Simulation summary

Formula, System, Method, Remark, Result
unsupported (011) nanosheet comprising 5 cationic layers of orthorhombic Pbcn-Hf0.5Zr0.5O2, "indices defined for lattice constants 4.9, 5.7, 5.2 Å, hafnium and zirconium occupying alternate planes, nothing adsorbed", HSE06 on r2SCAN+rVV10 geometries, not checked against measurements; it may have no barrier to the lower form; only metastable; the k-mesh can miss a band edge, bulk-based electron affinity of the surface with the higher vacuum level 1.36 eV; depth of the bulk conduction band minimum below vacuum on the lower-vacuum-level side 1.06 eV
"freestanding HfO2 membrane with (-111) faces and 5 cation layers, derived from the monoclinic P21/c polymorph", "both surfaces substituted, each with 1 × (3 O → 2 N) per 44 Å²", one-shot HSE06 on r2SCAN+rVV10 orbitals and geometries, not checked against measurements; the k-mesh can miss a band edge, "mean electron affinity χ of the two faces, referenced to the bulk conduction band minimum 1.91 eV"
a free-standing (111) film of 5 cation layers cut from monoclinic (P21/c) ZrO2, with 3 HCl taken up on each face per 49 Å² cell, r2SCAN+rVV10, not checked against measurements; sensitive to the arrangement of H; the k-mesh can miss a band edge, "mean electron affinity χ of the two faces, referenced to the bulk conduction band minimum 4.19 eV"
"freestanding (0001)-oriented film of wurtzite GaN (P63mc, 3 cation layers thick)", "2×2 in-plane cell, positive termination decorated with F⁻ and negative termination with H⁺, 3 of each per 35 Å²", HSE06 on r2SCAN+rVV10 geometries, not checked against measurements; sensitive to the arrangement of H; the k-mesh can miss a band edge, electron affinity from the bulk CBM at the positive polar surface 4.84 eV; depth of the bulk conduction band minimum below the vacuum level of the negative polar face 1.63 eV
6-cation-layer brookite TiO2(001) slab in vacuum, "H2O adsorbed on both surfaces at 1 per 50 Å² each, indexed to lattice parameters 9.2, 5.4 and 5.1 Å", one-shot HSE06 on r2SCAN+rVV10 orbitals and geometries, not checked against measurements; sensitive to the arrangement of H; one-shot gaps come out too wide in this compound; the k-mesh can miss a band edge, "mean electron affinity χ of the two faces, referenced to the bulk conduction band minimum 4.02 eV"
substrate-free film with 6 layers of cations cut parallel to (001) from a theta-phase Al2O3 crystal (C2/m), "2×1 slab supercell, top and bottom each binding 2 H2O per 34 Å² cell, (hkl) in the 11.8 × 2.9 × 5.6 Å setting", r2SCAN+rVV10, not checked against measurements; sensitive to the arrangement of H; the k-mesh can miss a band edge, "mean electron affinity χ of the two faces, referenced to the bulk conduction band minimum 1.38 eV"
a free-standing (001) film of 11 cation layers cut from rutile (P42/mnm) SnO2, bare, r2SCAN+rVV10, not checked against measurements; the k-mesh can miss a band edge, "mean electron affinity χ of the two faces, referenced to the bulk conduction band minimum 4.83 eV"